DFT results

Calculations on Ni on Hf's site in HfSiO4 in I41/amd (charge -2, spin 1, about C2v symmetry, nucleus: O with 1 Si at 1.61 Å, 1 Hf at 2.16 Å and 1 Ni at 2.20 Å, 2.2 Å from the atom with the most spin, mean of 2 alike) with PBEsol on HSE06 geometries (remark: the sign means little, as η is near 1) yield a quadrupole coupling eQVzz/h of ¹⁷O of -2.60 MHz.

With r²SCAN on HSE06 geometries, we obtain for W on Hf's site in HfZrO4 in Pc (polar orthorhombic phase, Hf and Zr in alternate (001) planes, charge 0, spin 1, about C1 symmetry, nucleus: O with 1 W at 2.08 Å, 2 Zr at 2.14 to 2.26 Å and 1 Hf at 2.26 Å, 2.08 Å from the atom with the most spin) a quadrupole coupling eQVzz/h of ¹⁷O of -2.67 MHz and a net spin on the atom (in its Voronoi cell) of 0.061 electrons.